Calculated properties

crystal & case & theory & remark & result \\
\hline
O interstitial near the Al2O3/4H-SiC(0001) interface & 5.0 Å deep on the 4H-SiC side of interface 2, C-face 4H-SiC(000-1)/Al2O3, 1 C + 2 Si bonds at q = +2, 3 Si bonds at q = -2 & hybrid DFT (HSE06) & one site in one model & M_tot (spin) for charge state -2 0.00 μB; closest-neighbor bond length of the O atom, to Si, charge state -2 1.707 angstrom; Q(O) from IAO analysis, charge state -2 -0.96 e \\
N replacing O, plus added H, near the interface of an amorphous SiO2 layer on amorphous InGaZnO4 & in the amorphous InGaZnO4, 6.5 Å away from interface 1 & hybrid DFT (HSE06) & one site in one model; the passivant doesn't stay bonded at the defect & M_tot (spin) for charge state +2 0.00 μB \\
In vacancy near the interface of Al2O3 on In-terminated InP(001) & d = 1.2 Å from interface 1 on the InP side, upper InP (001) face with cation termination contacting Al2O3, 2×O + 2×P coordination & hybrid DFT (HSE06) & one site in one model & M_tot (spin) for charge state -2 1 μB; shortest distance between O atoms on opposite sides of the vacancy, charge state -2 2.92 angstrom; largest atomic Hirshfeld spin population, on P, charge state -2 0.71 μB \\
a Ga vacancy near the interface of Al2O3 on As-terminated In0.5Ga0.5As(001) & 2.4 Å into the In0.5Ga0.5As from interface 1, the upper As-terminated (001) face of In0.5Ga0.5As against Al2O3, at a site bonded to 4 As & hybrid DFT (HSE06) & one site in one model & M_tot (spin) for charge state 0 1 μB; shortest distance between As atoms on opposite sides of the vacancy, charge state 0 2.47 angstrom; largest atomic Hirshfeld spin population, on As, charge state 0 0.60 μB \\
Si vacancy-3H complex in the near-interface region of SiO2 on strained Si0.75Ge0.25(001) matched to Si & Si0.75Ge0.25 side of interface 1, d = 3.5 Å & hybrid DFT (HSE06) & one site in one model & M_tot (spin) for charge state -1 0.00 μB \\
nitrogen substituting for oxygen near the interface of amorphous Al2O3 on amorphous InGa3Zn2O8 & 6.3 Å deep in the a-InGa3Zn2O8 layer measured from interface 1, bonded to 1 Ga, 2 In and 1 Zn & hybrid DFT (HSE06) & one site in one model & M_tot (spin) for charge state +3 0.00 μB; closest-neighbor bond length of the N atom, to O, charge state +3 1.412 angstrom; Q(N) from IAO analysis, charge state +3 -0.20 e \\
O vacancy with added 2 F near the interface of amorphous Al2O3 on SnO(001) & SnO side of interface 1, d = 2.7 Å & HSE06+D3(BJ) & one site in one model; its depth differs with its charge & M_tot (spin) for charge state 0 0.00 μB \\
O interstitial near the o-HfO2(100)/a-SiO2 interface & 0.1 Å into the orthorhombic HfO2 from interface 1, bonded to 4 Hf at charge +1, bonded to 3 Hf at charge -2 & hybrid DFT (HSE06) & one site in one model; the defect moves or rebonds away from this site & M_tot (spin) for charge state 0 0.00 μB; closest-neighbor bond length of the O atom, to Hf, charge state 0 2.126 angstrom; Q(O) from IAO analysis, charge state 0 -0.81 e \\
O interstitial near the SiO2/4H-SiC(1-100) interface & d = 0.0 Å into 4H-SiC (interface 2), q = +1: 1 C + 1 Si bonded, q = -2: 2 Si bonded & hybrid DFT (HSE06) & one site in one model & M_tot (spin) for charge state +1 1 μB; closest-neighbor bond length of the O atom, to C, charge state +1 1.435 angstrom; Q(O) from IAO analysis, charge state +1 -0.63 e; largest atomic Hirshfeld spin population, on C, charge state +1 0.21 μB \\
dangling Si bond with mixed Si2O back-bonding and added S, near the interface of HfO2/SiO2 on Si(001) & 0.5 Å inside the Si from interface 4, where its bottom (001) surface meets SiO2 & hybrid DFT (HSE06) & one site in one model; its depth differs with its charge & M_tot (spin) for charge state -1 0.00 μB; closest-neighbor bond length of the S atom, to Si, charge state -1 2.021 angstrom; Q(S) from IAO analysis, charge state -1 -0.68 e \\
Al vacancy near the SiO2/Al0.25Ga0.75N interface, polar faces of Al0.25Ga0.75N & Al0.25Ga0.75N side of interface 1 (metal face (0001), against SiO2), 3.1 Å deep, coordinated by 4 N & hybrid DFT (HSE06) & one site in one model & M_tot (spin) for charge state -3 0.00 μB; shortest distance between N atoms on opposite sides of the vacancy, charge state -3 3.10 angstrom \\
O vacancy with added NH near the interface of SiO2 on Si(001) (model 2) & in the amorphous SiO2, 5.2 Å away from interface 1 & hybrid DFT (HSE06) & one site in one model & M_tot (spin) for charge state 0 0.00 μB \\